Calculated properties

- amorphous HfO$_2$ surface with 6.7 OH groups per nm², band of the bend of OH bonded to two Hf (mixed with the symmetric Hf-O stretch of OH bonded to two Hf; the 7th highest in wavenumber of 7 such; one mode per cell) at the reacting site after the step O-HfCl3* + H2O → O-HfCl2(OH)* + HCl (earlier: HfCl4 binds at O-H and loses Cl as HCl), 1.2 nm² cell: rev-vdW-DF2 (remark: such values missed their lab check in r2SCAN+rVV10; one small patch, and a learned potential made the glass; the product may have lower forms) harmonic frequency 379 1/cm